Compound	Space group	Case	Functional	Result	measured
tetragonal SrCuAs	I4₁md	Ag_Sr center, 1 in every 10 substituted	r²SCAN	unit cell dimension a 4.263 angstrom; c-axis length 14.53 angstrom; average bond length at the dopant site (12 nearest neighbors) 3.263 angstrom; relative change in volume per atom -1.408 %	-
dinickel orthosilicate spinel	-	Na_Ni center, 1 in every 16 substituted	r²SCAN	unit cell dimension a 8.048 angstrom; average bond length at the dopant site (6 nearest neighbors) 2.183 angstrom; relative change in volume per atom 0.229 %	-
LiNbO3-type zinc tin trioxide	-	Zr_Sn center, 1 in every 8 substituted	r²SCAN	unit cell dimension a 5.274 angstrom; c-axis length 14.08 angstrom; average bond length at the dopant site (6 nearest neighbors) 2.100 angstrom; relative change in volume per atom 0.577 %	-
trigonal Co₅Pd	P3̄m1	Ag_Pd center, Ag doping level: 12.5%	r²SCAN	unit cell dimension a 2.547 angstrom; c-axis length 24.71 angstrom; average bond length at the dopant site (12 nearest neighbors) 2.672 angstrom; relative change in volume per atom 0.179 %	-
monoclinic TiMnS₄	P2/m	-	r2SCAN+rVV10	unit cell dimension a 5.806 angstrom; lattice parameter b 3.376 angstrom; c-axis length 6.181 angstrom	-
1T-PtSe2	P-3m1	Lu substituting for Pt, 1 in 9	r2SCAN+D3(BJ)	unit cell dimension a 3.715 angstrom; c-axis length 5.644 angstrom; average bond length at the dopant site (6 nearest neighbors) 2.731 angstrom; relative change in volume per atom 6.394 %	-
PdFeCl4	I-4	-	r²SCAN	unit cell dimension a 6.971 angstrom; c-axis length 6.410 angstrom	-
monoclinic La₄SnAsS₂	P2/m	-	r²SCAN	unit cell dimension a 7.495 angstrom; lattice parameter b 4.377 angstrom; c-axis length 7.589 angstrom	-
trigonal In₃N₂As	P3m1	Ge_As center (site 2 of 2), 1 in every 6 substituted	r²SCAN	unit cell dimension a 3.734 angstrom; c-axis length 19.10 angstrom; average bond length at the dopant site (4 nearest neighbors) 2.557 angstrom; relative change in volume per atom -0.236 %	-
perovskite yttrium orthoscandate	-	Sr_Sc center, 1 in every 8 substituted	r²SCAN	unit cell dimension a 5.750 angstrom; lattice parameter b 8.090 angstrom; c-axis length 5.491 angstrom; average bond length at the dopant site (6 nearest neighbors) 2.383 angstrom; relative change in volume per atom 4.259 %	-
tetragonal Pt₃Ge	I4/mcm	-	r²SCAN	unit cell dimension a 5.533 angstrom; c-axis length 7.983 angstrom; volumetric mass density 17.88 g/cm³; average nearest-neighbor distance 2.564 angstrom; average distance from Ge to its 12 nearest neighbors 2.798 angstrom	-
tetragonal ordered Zr₀.₆₂₅Ti₀.₃₇₅N	P4/mmm	-	r²SCAN	unit cell dimension a 3.171 angstrom; c-axis length 17.83 angstrom	-
monoclinic TaSn₂SSe₅	Cm	-	r2SCAN+D3(BJ)	unit cell dimension a 13.86 angstrom; lattice parameter b 3.689 angstrom; c-axis length 9.167 angstrom	-
1:2 ordered perovskite barium calcium tantalate	-	S_O center (next to 1 Ta), S doping level: 3.7%	HSE06	unit cell dimension a 5.971 angstrom; c-axis length 7.387 angstrom; mean distance between the dopant and the closest atom 2.392 angstrom; relative change in volume per atom 2.842 %	-
NiAs-type niobium(II) sulfide	-	-	r²SCAN	unit cell dimension a 3.298 angstrom; c-axis length 6.629 angstrom	a = 3.32, c = 6.46 Å (NiAs type, 298 K)
triclinic ordered In₀.₆₂₅Ga₀.₃₇₅P	P1	Sn_In center (site 1 of 5), 1 in every 10 substituted	r²SCAN	unit cell dimension a 4.094 angstrom; lattice parameter b 7.003 angstrom; c-axis length 14.07 angstrom; average bond length at the dopant site (4 nearest neighbors) 2.549 angstrom; relative change in volume per atom 0.625 %	-
orthorhombic Y₄FeGe₈	Pmm2	Ga_Ge center (site 1 of 8), 1 in every 16 substituted	r²SCAN	unit cell dimension a 3.965 angstrom; lattice parameter b 4.127 angstrom; c-axis length 16.32 angstrom; average bond length at the dopant site (8 nearest neighbors) 3.003 angstrom; relative change in volume per atom -0.074 %	-
tetragonal Mg₂ZrPb	P4/mmm	-	r²SCAN	unit cell dimension a 4.408 angstrom; c-axis length 4.532 angstrom; volumetric mass density 6.543 g/cm³; average nearest-neighbor distance 3.117 angstrom; average distance from Zr to its 12 nearest neighbors 3.147 angstrom	-
orthorhombic Ba₂Cu₄AsSb₃	C222	P_Sb center (4-fold site), 1 in every 9 substituted	r²SCAN	unit cell dimension a 6.519 angstrom; lattice parameter b 6.526 angstrom; c-axis length 10.50 angstrom; average bond length at the dopant site (4 nearest neighbors) 2.372 angstrom; relative change in volume per atom -1.866 %	-
orthorhombic perovskite potassium metaniobate	-	Br_O center (6-fold site), 1 in every 18 substituted	r²SCAN	unit cell dimension a 3.981 angstrom; lattice parameter b 5.949 angstrom; c-axis length 5.905 angstrom; mean distance between the dopant and the closest atom 2.671 angstrom; relative change in volume per atom 6.751 %	-
La5IrGa2	Pbam	-	r²SCAN	unit cell dimension a 8.125 angstrom; lattice parameter b 12.28 angstrom; c-axis length 4.782 angstrom; volumetric mass density 7.142 g/cm³; average nearest-neighbor distance 2.982 angstrom; minimum atomic pair distance r_min 2.763 angstrom	-
rhombohedral LaYSbBi	R3m	-	r²SCAN	unit cell dimension a 4.556 angstrom; c-axis length 22.27 angstrom	-
beta-Mn-type Mo₃Al₂C	-	W_Mo center, 1 in every 12 substituted	r²SCAN	unit cell dimension a 6.852 angstrom; relative change in volume per atom -0.027 %	-
rhombohedral Ti₃AlN	R3̄m	-	r²SCAN	unit cell dimension a 5.820 angstrom; c-axis length 7.134 angstrom; volumetric mass density 4.393 g/cm³; average nearest-neighbor distance 2.229 angstrom; average distance from N to its 6 nearest neighbors 2.058 angstrom	-